First-principles data

revPBE run on GeS (germanium monosulfide), two-dimensional crystal, in-plane strain: +2.4%, biaxial finished: direction-averaged hole mass m_h (harmonic mean) = 0.754 m_e, energy difference ΔE with respect to the unstrained lattice = 4.411 meV/atom, average in-plane stress σ_2D (+ tensile, − compressive) = 0.710 N/m
GGA-PBE run on TaNbO5 in P21/m (remark: doubtful) finished: direction-averaged hole mass m_h (harmonic mean) = 2.193 m_e
GGA-PBE run on ZrTiO4 (zirconium titanate) in P21212 (remark: doubtful) finished: direction-averaged hole mass m_h (harmonic mean) = 1.974 m_e
r²SCAN run on Ga5As4Sb in I-4m2 finished: direction-averaged hole mass m_h (harmonic mean) = 0.095 m_e